DFT results

Crystal; Space group; Functional; Formation energy [eV/atom]
Ga₄AgRu₂; I4/mmm; AM05; -0.14